{"compound": "IrSiGe", "space_group": "No. 31", "method": "LDA (VWN)", "remark": "doubtful: it includes the strain energy of another functional's geometry", "ΔH_mix relative to IrGe₂ (Pnnm) and IrSi₂ (Pnnm) [meV per atom]": -11.04}